[HSE06] nitrogen substituting for oxygen near the interface of amorphous SiO₂ on amorphous InGaZnO₄, model 2, d_int = 1.5 Å (in a-InGaZnO₄, from interface #1) (remark: one site in one model; the glass itself may hold the carrier; the defect moves or rebonds away from this site; an unsure charge correction; this method missed its lab check): (+4/+1) charge transition level above the VBM of amorphous InGaZnO₄ = 1.90 eV, (+4/0) charge transition level above the VBM of amorphous InGaZnO₄ = 1.94 eV